Calculated properties

[DFT-HSE06] hexagonal lanthana in P-3m1, pair made of a Zr atom occupying a La lattice site and a F atom occupying an O lattice site, charge +1, spin 1/2, on the O site with 6 La at a mean 2.73 Å, about C1 symmetry, nucleus: La with 7 O at 2.31 to 2.80 Å, 3.73 Å from the atom with the most spin (remark: hardly checked against measurements for such a metal; the isotropic part lacks core polarization): isotropic part of the ¹³⁹La hyperfine tensor = 49.6 MHz, axial component T of the ¹³⁹La A-tensor (A∥ = a_iso + 2T) = -0.98 MHz
[PBEsol on HSE06 geometries] HZO (HfZrO4) in Pc, pair made of a La atom occupying a Hf lattice site and an Al atom occupying a Zr lattice site, polar orthorhombic phase, Hf and Zr in alternate (001) planes, charge -1, spin 1/2, about C1 symmetry, nucleus: La with 8 O at 2.32 to 2.77 Å, part of the defect, 2.49 Å from the atom with the most spin (remark: this charge is never the stable one; the isotropic part lacks core polarization): isotropic part of the ¹³⁹La hyperfine tensor = 30.8 MHz, axial component T of the ¹³⁹La A-tensor (A∥ = a_iso + 2T) = 19.8 MHz
[PBEsol on HSE06 geometries] zircon (ZrSiO4), pair made of an O monovacancy and a La atom occupying a Zr lattice site, charge -2, spin 1/2, about Cs symmetry, nucleus: La with 7 O at 2.33 to 2.60 Å, part of the defect, 3.49 Å from the atom with the most spin (remark: hardly checked against measurements for such a metal; the isotropic part lacks core polarization): isotropic part of the ¹³⁹La hyperfine tensor = -11.6 MHz, axial component T of the ¹³⁹La A-tensor (A∥ = a_iso + 2T) = -8.24 MHz